Calculated properties

r2SCAN predicts that Ti₄Nb₃Rh [Pmmm] has a formation energy from the elements of -0.2 eV per atom.